Simulation summary

Task: estimate the PET-OMat-S+D3(BJ) (machine-learned potential) result for AgCu2PS4 (space group I-42m).
Answer: volume 18 Å³/atom

Task: estimate the DFT (PBEsol) result for IrAsTe (space group P2_13).
Answer: lowest optical phonon at the zone centre (negative if imaginary) 100.2 cm⁻¹, mean lattice thermal conductivity at 300 K 22.37 W/(m K) and mean lattice thermal conductivity at 300 K with a single isotope of each element 22.95 W/(m K)

Q: What does HSE06 hybrid DFT give for anti-CdI2-type W2C?
A: The density of states within about 0.2 eV of the Fermi level is 0.393 states/eV per atom and the mean Fermi velocity is 7.976 10⁵ m/s.

Task: estimate the DFT (PBEsol) result for Sn3Ge2C (space group I-4m2).
Answer: density of states within about 0.2 eV of the Fermi level 0.169 states/eV per atom, shear modulus (Hill average) 33.28 GPa, Young's modulus (Hill average) 85.74 GPa, elastic constant C11 110.6 GPa, elastic constant C12 43.47 GPa and elastic constant C13 49.57 GPa

Q: What does HISS give for MgHg4S4Se (space group R3m) (+1.6% biaxial strain parallel to (0001))?
A: The calculated band gap is 1.2 eV.

Task: estimate the rVV10 result for ScNi4Au (space group F-43m) (under uniaxial strain of +3.6% in the [111] direction).
Answer: calculated band gap 0.0 eV

Q: What does r2SCAN meta-GGA give for In3AlTe6 (space group R3)?
A: The lowest optical phonon at the zone centre (negative if imaginary) is 38.52 cm⁻¹.

Q: What does HSE06 hybrid DFT give for CuPdAu7 (space group P312)?
A: The density of states within about 0.4 eV of the Fermi level is 0.243 states/eV per atom, the highest zone-centre vibration of the computed cell is 164.8 cm⁻¹ and the energy of mixing from Pd2Au7 and Cu2Au7 in the P-31m structure is -10.66 meV/atom.

Q: What does DFT (PBEsol) give for GaAl3AsBi3 (space group P3m1)?
A: The formation energy is 0.0 eV/atom.

Task: estimate the DFT (PBEsol) result for LaZr2Ir2 (space group I4/mmm) (at p = 3 GPa).
Answer: lowest optical phonon at the zone centre (negative if imaginary) 80.72 cm⁻¹

Q: What does BEEF-vdW give for Si2CGe (space group Fmm2)?
A: The formation energy is 0.4 eV/atom.

Task: estimate the HSEsol+SOC result for Pd3MgCu2 (space group P-3m1) (at the lattice parameters of Pd3AgCu2).
Answer: density of states within about 0.2 eV of the Fermi level 0.285 states/eV per atom

Q: What does DFT (PBEsol) give for Ba2Bi2O5 (space group P2_1/c)?
A: The volume is 18 Å³/atom.

Task: estimate the rev-vdW-DF2 result for BN (space group P-6m2) (at p = 3 GPa).
Answer: lowest optical phonon at the zone centre (negative if imaginary) 68.50 cm⁻¹

Q: What does optB88-vdW give for MgSiO3 (space group Ibam) (strained +3.38% in shear between [001] and [010])?
A: The calculated band gap is 4.3 eV.
Experiment gives unstrained MgSiO3 (enstatite, Pbca) a band gap of 8.8 eV (300 K, normal-incidence specular reflectance).

Q: What does DFT (PBEsol) give for Pb2SSe (space group I4_1/amd)?
A: The formation energy is -0.5 eV/atom.